Simulation summary

RPBE//rev-vdW-DF2 predicts that SiF2 adsorbed on Ir(100) (remark: the same calculation in rev-vdW-DF2 missed its lab check on binding energies) has an adsorption Gibbs free energy ΔG_ads(T, p) at T = 200 °C and p = 10 Pa, harmonic approximation of -1.56 eV, an adsorption Gibbs free energy ΔG_ads(T, p) at T = 300 °C and p = 10 Pa, harmonic approximation of -1.30 eV and an adsorption Gibbs free energy ΔG_ads(T, p) at T = 400 °C and p = 10 Pa, harmonic approximation of -1.05 eV.